Q: What does ωB97X-D3(BJ) give for gaseous Co(CO)(NO)(NCMe)⁻ (doublet, anion of: (acetonitrile)(carbonyl)(nitrosyl)cobalt) (remark: the ion is at best metastable)?
A: The Hirshfeld spin population on the nitrosyl ligand is 1.42 and the Hirshfeld spin population on the acetonitrile ligand is 0.12.

Q: What does ωB97X-D3(BJ) give for gaseous Co(CO)(NO)(PH3)⁻ (doublet, anion of: carbonyl(nitrosyl)(phosphine)cobalt)?
A: The Hirshfeld spin population on the nitrosyl ligand is 1.33 and the phosphine ligand Hirshfeld spin population is 0.11.